At the r2SCAN meta-GGA level, Co8HfMg3 in P3m1 shows an E_form of -0.07 eV atom⁻¹.